First-principles data

When orthorhombic Ga₇CdMg (Imm2) is calculated with WC (remark: doubtful: it includes the strain energy of another functional's geometry), the energy relative to the composition-weighted average of MgCd₈ and MgGa₈ in their I4/mmm forms is 8.745 meV per atom. When orthorhombic GaPt₂Sc₂ (Immm) is calculated with HSE (remark: doubtful: it includes the strain energy of another functional's geometry), the E_f is -1.24 eV/atom.